Q: What does DFT-HSE06 give for orthorhombic Ag₂BeGeTe₄ [#40] (lattice fixed to that of BeAg₂SnTe₄)?
A: The calculated VBM–CBM gap is 0.35 eV.